| Crystal | Space group | Theory | Result |
|---|---|---|---|
| Ca(SCN)2 | C2/c | HSE | calculated min. direct gap 4.81 eV; D_calc 2.09 g/cm3; energy above the convex hull of competing phases 257 meV atom⁻¹ |
| orthorhombic MgBe₂Se₃ | #36 | HSE | calculated min. direct gap 4.45 eV; calculated Eg^SOC 4.23 eV; D_calc 3.91 g/cm3; energy above the convex hull of competing phases 33 meV atom⁻¹ |